We ran harmonic transition-state theory on RPBE//rev-vdW-DF2 on the reaction SiFCH3* → SiCH3* + F* on Si-terminated NbSi2(10-12) (remark: the surface itself rearranges) and found that its log10 of the forward rate constant in s⁻¹ (200 °C) is 7.5, its log10 of the forward rate constant in s⁻¹ (300 °C) is 8.3, its log10 of the forward rate constant in s⁻¹ (400 °C) is 9.0 and its log10 of the backward rate constant in s⁻¹ (300 °C, per site at unit coverages) is 6.1.
We ran HSE06 on r2SCAN+rVV10 geometries on polar orthorhombic (Pca21) HfO2 with Mg on 3.12% of the cation sites and compensating vacancies on 1.56% of the O sites ((111) film at +1% biaxial strain, one quasi-random Hf31MgO63 cell, uniform polarization reversal through the tetragonal structure) (remark: the tetragonal structure is distorted) and found that its computed band gap (at the transition state) is 5.96 eV.
We ran harmonic transition-state theory on r2SCAN+rVV10//rev-vdW-DF2 on the reaction Al(CH3)Cl* → AlCl* + CH3* on W(110) (remark: the same calculation in rev-vdW-DF2 missed its lab check on barriers; a bond is so stretched that an adsorbate may be little more than its pieces; the barrier may be far too high, as the path may not begin at the reactant's lowest pose) and found that its log10 of the forward rate constant in s⁻¹ (200 °C) is 5.5, its log10 of the forward rate constant in s⁻¹ (300 °C) is 6.7 and its log10 of the forward rate constant in s⁻¹ (400 °C) is 7.5.
We ran r2SCAN on glide on (111) with slip vector 1/2[1-10] in GaSb (space group #216) (shuffle set, free-hole concentration of 2×10²⁰ cm⁻³) and found that its slip vector length is 4.336 Å.
We ran PBEsol ΔSCF on r2SCAN+rVV10 geometries on a surface N atom (bonded to 2 H and Al; accepting 2 H bonds from N, donating an H bond to N; level with the surface's top heavy atom; one of 6 alike) of AlN(10-10), with one NH2 on each top Al and one H on each top N (remark: its lab check passed, but had no case like this) and found that its core-level N 1s binding energy (from the vacuum level, calibrated to one measured line) is 401.86 eV and its core-level N 1s binding-energy shift (relative to the substrate's own line) is 0.92 eV.
When rhombohedral NdAlO3 is calculated with HSE06 on r2SCAN+rVV10 geometries (remark: functionals give different space groups; 4f levels left out), the computed band gap is 5.61 eV.
We ran r2SCAN on an O atom (bonded to 2 Ga and 2 Zn; 3.69 Å from the defect) at interstitial H (charge -1; as a hydroxyl; nearest metals Ga at 2.5 Å, Ga at 2.5 Å, Zn at 2.9 Å, Ga at 3.0 Å and Ga at 3.2 Å) in amorphous Ga-Zn oxide (Ga:Zn = 2:1) (remark: not checked against measurements; a learned potential made the glass; metals trap two of the electrons, and in HSE06 such forms are almost never as stable as charge +1; includes a lasting rearrangement of the glass; without the cell's charged background, about 0.2 eV higher per unit of positive charge; with the core hole its sign may differ) and found that its initial-state O 1s binding-energy shift (relative to its element's mean in the defect-free film) is 0.94 eV and its initial-state O 1s binding-energy shift (relative to the same atom without the defect) is 0.01 eV.
When an isolated neutral N–Hf atom pair (classical trajectories on the repulsive branch of the lowest potential curve found, at the stated c.m. energy) is calculated with scalar-relativistic LDA (remark: not checked against measurements), the momentum-transfer cross section (at 100 eV) is 2.59 Å², the momentum-transfer cross section (at 300 eV) is 1.62 Å², the momentum-transfer cross section (at 1000 eV) is 0.838 Å² and the momentum-transfer cross section (at 3000 eV) is 0.401 Å².